Computed values

Sr₂PrInSe₅ in Cmc2₁ by hybrid DFT (HSE06) (remark: without spin-orbit coupling) -> assured complexity factor of the electrons in HSE06 1.1, assured density-of-states mass of the electrons in HSE06 0.27 mₑ, least vertical distance from the electrons' band to the next, near its edge, in HSE06, up to 5 eV 0.29 eV